rhombohedral ordered Sn₀.₅Ge₀.₅Te₀.₅S₀.₅ (R3m), temperature: 300, bands: hse06, carriers: holes, doping: 19 by r2SCAN's bands fitted to HSE06's (with spin-orbit coupling) -> E_CBM − E_VBM of the bands used (HSE06+SOC) 0.49 eV
orthorhombic HfSnO₄ (Pmmm) by r²SCAN -> κph,a (300 K, r2SCAN BTE) 22.95 W/m·K, b-axis lattice thermal conductivity at 300 K from the Boltzmann transport equation with r2SCAN 20.50 W/m·K, lattice thermal conductivity κL in the c direction at 300 K from the phonon BTE with the r2SCAN functional 37.20 W/m·K, phonon MFP at 50% of cumulative κL at 300 K from the Boltzmann transport equation with r2SCAN 53.1 nm, isotopically pure average lattice thermal conductivity at 300 K (r2SCAN, BTE) 27.45 W/m·K, r2SCAN BTE 4ph share of heat-carrying phonon scattering at T = 300 K 4.4 %
triclinic ZrTeSe₂ (P1̄) by r2SCAN+rVV10 -> atomic volume 26 Å3/atom
LiMn3Ge2Te6 (C2/m), (111) surface by r²SCAN -> surface energy 0.3 J/m²
orthorhombic Ca₂GeSe₄(100) slab (Pnma) by r²SCAN -> surface energy 0.5 J/m²
orthorhombic lutetium sesquioxide(100) slab (Pbcn) by r²SCAN -> IP 4.8 eV
rhombohedral Cu₂Ta₄O₁₁ (R3̄c) by r2SCAN+U -> shear modulus 39 GPa, Young's modulus of elasticity 109 GPa
2H-MoSe2 (P63/mmc) by r2SCAN+D4 -> theoretical band gap 1.0 eV [observed: band gap 1.1 eV (layer-type)]
monoclinic CsTaI₆(203̄) slab (C2/c) by r2SCAN+rVV10 -> surface energy 0.2 J/m²
bismuth iridate pyrochlore by SCAN -> mass per unit volume 11.05 g cm⁻³, DOS at the Fermi level 0.36 per eV per atom
tetragonal Ti₆ReN₄(001) slab (I4/mmm) by PBEsol -> workfunction 2.9 eV
cubic Lu₃GaN (Pm3̄m), spin-orbit: if heavy by Ziman's formula (on r2SCAN's electron-phonon coupling, with PBEsol's spin-orbit correction) -> relative increase in electron-phonon resistivity with temperature at 300 K in r²SCAN (spin-orbit correction included, if any) 0.371 % per K